Calculated properties

At the HSE06 level, monoclinic LiCu2BP2O8(OH)2 (space group C2/c) shows a calculated least direct gap of 4.27 eV.

According to r2SCAN, monoclinic PdHfO4 (space group P2/m) has a calculated least direct gap of 0.33 eV.

According to HSE06, orthorhombic CsSrI3 (space group Pnma) has a calculated least direct gap of 4.56 eV.

At the HSE06 level, orthorhombic Cs2AgW(SH)S4 (space group Pmm2) shows a calculated least direct gap of 1.51 eV, a density of 3.44 g/cm³ and an energy above competing phases of 112 meV/atom.

According to r2SCAN+rVV10, monoclinic ZnAl2SnO6 (space group Cm) (spin polarization neglected) has a calculated least direct gap of 2.97 eV.

At the HSE06 level, BeSc2GaZrN5 (space group P3m1) shows a calculated least direct gap of 2.89 eV and a calculated band gap with spin-orbit coupling of 1.86 eV.

At the HSE06 level, monoclinic Cs(O2)2Cl (space group Cm) shows a calculated least direct gap of 2.80 eV and a calculated band gap with spin-orbit coupling of 2.78 eV.

According to HSE06, hexagonal TlFeO2 (space group P-62c) has a calculated least direct gap of 2.86 eV.